First-principles data

AM05 run on Si5C3Ge2 (space group I-4m2), +1.6% biaxial strain in the (001) plane finished: mean density of states in a window of roughly ±0.2 eV centred on EF = 0.145 states/eV per atom
HSE06 run on TaNbVN3 (tantalum niobium vanadium nitride) (space group Cm) finished: mean density of states in a window of roughly ±0.2 eV centred on EF = 0.039 states/eV per atom
OFR2 run on VW intermetallic (space group Cmme) finished: mean density of states in a window of roughly ±0.2 eV centred on EF = 0.798 states/eV per atom, average band velocity magnitude at EF = 4.747 10⁵ m/s
r²SCAN run on ScZrSnN (space group P-6m2) finished: mean density of states in a window of roughly ±0.2 eV centred on EF = 0.344 states/eV per atom
PBEsol+SOC run on NiCu2Pt intermetallic (space group P4/mmm) finished: mean density of states in a window of roughly ±0.2 eV centred on EF = 1.213 states/eV per atom
LDA run on Ti2Ge (titanium germanide) (space group P63/mmc), on the lattice of Ti2Sn finished: mean density of states in a window of roughly ±0.2 eV centred on EF = 0.650 states/eV per atom, maximum spin magnetic moment on a single atom = 0.000 μ_B
PBEsol run on SrCaRh4Sn4 intermetallic (space group Cmmm), -1.5% uniaxial strain along [001] finished: mean density of states in a window of roughly ±0.2 eV centred on EF = 0.394 states/eV per atom, E(ε) − E(0) = 1.948 meV atom⁻¹, applied uniaxial stress (σ > 0 for tension) = -1.861 GPa
OFR2 run on Fe7Ga intermetallic (space group I4/mmm), +1.5% biaxial strain in the (110) plane finished: mean density of states in a window of roughly ±0.2 eV centred on EF = 0.529 states/eV per atom, spin polarization around the Fermi energy = -20.95 %, maximum spin magnetic moment on a single atom = 2.481 μ_B
rVV10+SOC run on Cd2Au3Si (space group R-3m), on the lattice of Cd2Ni3Si finished: mean density of states in a window of roughly ±0.2 eV centred on EF = 0.178 states/eV per atom
AM05 run on Au2CrO2 (gold chromium oxide) (space group P-3m1), +1% biaxial strain in the (0001) plane (remark: doubtful) finished: mean density of states in a window of roughly ±0.2 eV centred on EF = 0.477 states/eV per atom
mBEEF run on Cu2Eu2SiGe (space group P-6m2) finished: mean density of states in a window of roughly ±0.2 eV centred on EF = 1.696 states/eV per atom, spin polarization around the Fermi energy = 74.57 %, maximum spin magnetic moment on a single atom = 6.595 μ_B
LDA run on W5Fe intermetallic (space group P4/mmm) finished: mean density of states in a window of roughly ±0.2 eV centred on EF = 0.669 states/eV per atom, spin polarization around the Fermi energy = 10.23 %, maximum spin magnetic moment on a single atom = 1.751 μ_B
rev-vdW-DF2 run on ordered Hf0.75Zr0.25N (space group Pmm2), on the lattice of Hf3TiN4 finished: mean density of states in a window of roughly ±0.2 eV centred on EF = 0.251 states/eV per atom
WC run on ZrV2Ru3 intermetallic (space group P4/mmm) finished: mean density of states in a window of roughly ±0.2 eV centred on EF = 0.911 states/eV per atom
optB86b-vdW run on WHfO4 (tungsten hafnium oxide) (space group Imm2), on the lattice of WTiO4 finished: mean density of states in a window of roughly ±0.2 eV centred on EF = 0.254 states/eV per atom
PBEsol run on SrMgAgSn2 intermetallic (space group I-4m2) finished: mean density of states in a window of roughly ±0.2 eV centred on EF = 0.222 states/eV per atom, modulus of rigidity (Hill average) = 25.00 GPa, Hill Young's modulus EH = 64.30 GPa, stiffness matrix element C11 = 81.55 GPa, stiffness matrix element C12 = 29.26 GPa, stiffness matrix element C13 = 33.72 GPa
optB88-vdW run on Sr2AgGa3 (space group Pmm2) (remark: doubtful: it relaxed to a cell whose proportions differ from the given one's by over 8%) finished: mean density of states in a window of roughly ±0.2 eV centred on EF = 0.572 states/eV per atom
SCAN run on GeSi4C (space group Imm2), on the lattice of SnSi4C finished: mean density of states in a window of roughly ±0.2 eV centred on EF = 0.029 states/eV per atom
r2SCAN+D3(BJ)+SOC run on TiSnS3Se (space group Pm) finished: mean density of states in a window of roughly ±0.2 eV centred on EF = 0.152 states/eV per atom
rev-vdW-DF2 run on La2GaAl2Ge (lanthanum gallium aluminum germanide) (space group P-6m2), +0.5% biaxial strain in the (0001) plane finished: mean density of states in a window of roughly ±0.2 eV centred on EF = 0.414 states/eV per atom, E(ε) − E(0) = 0.595 meV atom⁻¹, avg. in-plane stress (+ = tension) = 0.777 GPa
LDA run on 2H-NbS2 (space group P63/mmc), -2.4% biaxial strain in the (0001) plane finished: mean density of states in a window of roughly ±0.2 eV centred on EF = 0.784 states/eV per atom, E(ε) − E(0) = 17.89 meV atom⁻¹, avg. in-plane stress (+ = tension) = -6.629 GPa
TPSS run on Ti2VSi3 (titanium vanadium silicide) (space group Amm2), +0.8% biaxial strain in the (100) plane finished: mean density of states in a window of roughly ±0.2 eV centred on EF = 0.648 states/eV per atom
MS-B86bl run on Au2In2Sb (space group P-3m1) (remark: doubtful) finished: mean density of states in a window of roughly ±0.2 eV centred on EF = 0.371 states/eV per atom
r²SCAN run on rock-salt titanium(IV) carbide (space group Fm-3m), -1% uniaxial strain along [111] finished: mean density of states in a window of roughly ±0.2 eV centred on EF = 0.129 states/eV per atom, E(ε) − E(0) = 1.324 meV atom⁻¹, applied uniaxial stress (σ > 0 for tension) = -4.327 GPa
LDA run on HgLaSbO (space group P4/nmm), on the lattice of LaHgAsO finished: mean density of states in a window of roughly ±0.2 eV centred on EF = 0.051 states/eV per atom
WC run on CaYGe2 (space group Amm2) finished: mean density of states in a window of roughly ±0.2 eV centred on EF = 0.571 states/eV per atom, average band velocity magnitude at EF = 3.635 10⁵ m/s
HSE06 run on Ta3In (space group P4/mmm), +1.6% uniaxial strain along [001] finished: mean density of states in a window of roughly ±0.2 eV centred on EF = 0.391 states/eV per atom, average band velocity magnitude at EF = 4.958 10⁵ m/s
LDA run on Ir2Cu2Ni intermetallic (space group R-3m) finished: mean density of states in a window of roughly ±0.2 eV centred on EF = 0.901 states/eV per atom, maximum spin magnetic moment on a single atom = 0.000 μ_B
LDA run on dicobalt carbide (space group Pnnm), -2.25% biaxial strain in the (001) plane finished: mean density of states in a window of roughly ±0.2 eV centred on EF = 0.881 states/eV per atom
r²SCAN run on ScBC (space group P63/mmc) finished: mean density of states in a window of roughly ±0.2 eV centred on EF = 0.122 states/eV per atom, polarization-averaged intraband plasma energy = 4.670 eV, in-plane Drude plasma frequency = 4.641 eV, bare c-axis plasma frequency ωp,c = 4.727 eV, product of resistivity and electron mean free path, averaged over directions = 18.45 10⁻¹⁶ Ω m², basal-plane ρλ = 19.41 10⁻¹⁶ Ω m²
r²SCAN run on WAgNi4 intermetallic (space group F-43m) finished: mean density of states in a window of roughly ±0.2 eV centred on EF = 0.963 states/eV per atom, polarization-averaged intraband plasma energy = 3.173 eV, product of resistivity and electron mean free path, averaged over directions = 10.04 10⁻¹⁶ Ω m²
r²SCAN run on LaHf2Al4 intermetallic (space group I4/mmm), on the lattice of LaNb2Al4 finished: mean density of states in a window of roughly ±0.2 eV centred on EF = 0.840 states/eV per atom